{"formula": "KCuSc2S4", "sg": "P21/m", "xc": "r2SCAN", "density [g/cm^3]": 3.22, "crystal binding energy relative to isolated atoms [eV/atom]": 4.82}
{"formula": "NbBO4", "sg": "I41/amd", "xc": "r2SCAN+D4", "density [g/cm^3]": 5.26, "energy relative to competing phases [meV/atom]": -61, "lab value": "density = 5.27 g/cm³ (zircon type, X-ray density)"}
{"formula": "rhombohedral Ga2In2Pt6B", "sg": "R-3m, no. 166", "xc": "r2SCAN", "density [g/cm^3]": 13.36, "crystal binding energy relative to isolated atoms [eV/atom]": 5.09, "density of states at the Fermi level [per eV per atom]": 0.334}
{"formula": "rhombohedral Cu2BaAsF", "sg": "R-3m, no. 166", "xc": "r2SCAN", "density [g/cm^3]": 6.44, "energy relative to competing phases [meV/atom]": 62, "crystal binding energy relative to isolated atoms [eV/atom]": 4.22, "density of states at the Fermi level [per eV per atom]": 0.11}
{"formula": "orthorhombic VZnCsO4", "sg": "Pna21, no. 33", "xc": "r2SCAN", "density [g/cm^3]": 4.05, "energy relative to competing phases [meV/atom]": -30, "crystal binding energy relative to isolated atoms [eV/atom]": 4.92}
{"formula": "hexagonal CuCaSb", "sg": "P63/mmc, no. 194", "xc": "r2SCAN+rVV10", "density [g/cm^3]": 5.43, "energy relative to competing phases [meV/atom]": -58, "crystal binding energy relative to isolated atoms [eV/atom]": 3.83, "density of states at the Fermi level [per eV per atom]": 0.03}
{"formula": "Na2PO3", "sg": "C2/m", "xc": "r2SCAN", "density [g/cm^3]": 2.65, "energy relative to competing phases [meV/atom]": 33, "crystal binding energy relative to isolated atoms [eV/atom]": 4.63}
{"formula": "monoclinic Cu10K2S7", "sg": "C2, no. 5", "xc": "r2SCAN", "density [g/cm^3]": 4.71, "energy relative to competing phases [meV/atom]": 19, "crystal binding energy relative to isolated atoms [eV/atom]": 3.69, "density of states at the Fermi level [per eV per atom]": 0.41}
{"formula": "LaPoF", "sg": "P63/mmc", "xc": "r2SCAN+rVV10", "density [g/cm^3]": 8.09, "energy relative to competing phases [meV/atom]": 3, "crystal binding energy relative to isolated atoms [eV/atom]": 5.41}
{"formula": "tetragonal copper aluminum telluride", "sg": "P-42m, no. 111", "xc": "r2SCAN+D4", "density [g/cm^3]": 5.39, "lab value": "CuAlTe2 (chalcopyrite, I-42d): density = 5.5 g/cm³"}
{"formula": "orthorhombic Ni2TbB6", "sg": "Immm, no. 71", "xc": "PBEsol", "density [g/cm^3]": 7.10, "density of states at the Fermi level [per eV per atom]": 0.28}
{"formula": "ScNiGe", "sg": "Pnma", "xc": "r2SCAN", "density [g/cm^3]": 6.34, "energy relative to competing phases [meV/atom]": -59, "crystal binding energy relative to isolated atoms [eV/atom]": 5.04, "density of states at the Fermi level [per eV per atom]": 0.43}
{"formula": "tetragonal Os4Mg10SiH24", "sg": "I4/m, no. 87", "xc": "r2SCAN", "density [g/cm^3]": 4.91, "energy relative to competing phases [meV/atom]": 4, "crystal binding energy relative to isolated atoms [eV/atom]": 3.21}
{"formula": "CaNiPtSi2", "sg": "I4mm", "case": "no spin", "xc": "r2SCAN", "density [g/cm^3]": 7.06, "crystal binding energy relative to isolated atoms [eV/atom]": 5.07, "density of states at the Fermi level [per eV per atom]": 0.40}
{"formula": "monoclinic HgCu2S2", "sg": "C2/m, no. 12", "xc": "r2SCAN", "density [g/cm^3]": 6.85, "crystal binding energy relative to isolated atoms [eV/atom]": 3.03}
{"formula": "tetragonal Th2Ge2As", "sg": "I4/mmm, no. 139", "xc": "r2SCAN+rVV10", "density [g/cm^3]": 9.01, "energy relative to competing phases [meV/atom]": 156, "crystal binding energy relative to isolated atoms [eV/atom]": 5.71, "density of states at the Fermi level [per eV per atom]": 0.44}
{"formula": "monoclinic Y2LaO3Br3", "sg": "C2/m, no. 12", "xc": "r2SCAN", "density [g/cm^3]": 4.89, "energy relative to competing phases [meV/atom]": 54, "crystal binding energy relative to isolated atoms [eV/atom]": 5.94}
{"formula": "orthorhombic PbPt2Yb", "sg": "Pmma, no. 51", "xc": "r2SCAN+rVV10", "density [g/cm^3]": 14.95, "energy relative to competing phases [meV/atom]": 70, "crystal binding energy relative to isolated atoms [eV/atom]": 5.17, "density of states at the Fermi level [per eV per atom]": 1.31}
{"formula": "orthorhombic SnNiLaH", "sg": "Pnma, no. 62", "xc": "r2SCAN+rVV10", "density [g/cm^3]": 7.60, "energy relative to competing phases [meV/atom]": 1, "crystal binding energy relative to isolated atoms [eV/atom]": 4.40, "density of states at the Fermi level [per eV per atom]": 0.41}
{"formula": "orthorhombic ThPBr", "sg": "Pmmn, no. 59", "xc": "r2SCAN+D4", "density [g/cm^3]": 5.91, "energy relative to competing phases [meV/atom]": 158}
{"formula": "tetragonal calcium peroxide", "sg": "I4/mmm, no. 139", "xc": "r2SCAN+rVV10", "density [g/cm^3]": 3.39, "crystal binding energy relative to isolated atoms [eV/atom]": 4.79, "lab value": "density = 3.23 g/cm³"}
{"formula": "AlB2-type BaGa2", "sg": "P6/mmm", "xc": "PBE", "density [g/cm^3]": 5.20, "energy relative to competing phases [meV/atom]": -35, "crystal binding energy relative to isolated atoms [eV/atom]": 2.86, "density of states at the Fermi level [per eV per atom]": 0.71}
{"formula": "monoclinic AlNa3Rb2O4", "sg": "C2, no. 5", "xc": "r2SCAN", "density [g/cm^3]": 3.44, "energy relative to competing phases [meV/atom]": 6, "crystal binding energy relative to isolated atoms [eV/atom]": 3.90}
{"formula": "hexagonal Ga2In2ZnO7", "sg": "P63/mmc, no. 194", "xc": "r2SCAN", "density [g/cm^3]": 6.31, "crystal binding energy relative to isolated atoms [eV/atom]": 4.42, "density of states at the Fermi level [per eV per atom]": 0.09}